Crystal & Space group & Functional & Energy offset between the first and second valence bands [eV] \\
\hline
K$_{2}$Pb$_{3}$Br$_{8}$ & C2/m & r2SCAN+rVV10 & 0.01 \\